Within r²SCAN+rVV10, CuZn(110) deposited on ZrN(001) (rock salt type) is found to have a work of separation of 2.23 J/m², a work of adhesion (at most twice the metal's surface energy) of 2.23 J/m², a contact angle of 68 degrees and a spacing of 2.45 Å.

cubic ZnSe(100) covered by tetragonal AlGaAs2(001) [zincblende (100)], lattice match 2 was studied in r²SCAN+rVV10 with HSE06 band edges (remark: not checked against measurements), where its valence offset (film less substrate) equals 0.44 eV and its conduction offset (film less substrate) equals -0.15 eV.

a cubic InSb(110)/cubic BeSe(110) stack was studied in r²SCAN+rVV10, where its work of separation equals 0.19 J/m², its shortest distance across equals 3.49 Å and its interface dipole equals -0.13 eV.

the HgCdS (Hg content 62.5%)–CdSSe (Se content 25%) heterointerface on InP(001) was studied in HSE06 with spin–orbit coupling, where its electron barrier from the first layer into the second equals 0.691 eV, its hole barrier from the first layer into the second equals 0.232 eV, its theoretical first layer's gap equals 0.926 eV and its theoretical second layer's gap equals 1.848 eV.